Calculated properties

Calculations on an As dopant on a Ga site in ZnInGaO4 (R3m) (ordered structure, neutral charge state) with DFT-r2SCAN yield a distance from As to O (the 2 nearest O) of 1.93 Å, a distance from As to O (the 3rd nearest O) of 1.98 Å, a distance from As to O (the 4th nearest O) of 2.13 Å and a distance from As to O (the 5th nearest O) of 2.25 Å.
With HSE06 on r²SCAN geometries, we obtain for the extrinsic SF on (0001) in InAs (P63mc) (periodic images 53 Å apart) a theoretical band gap without the fault of 0.395 eV.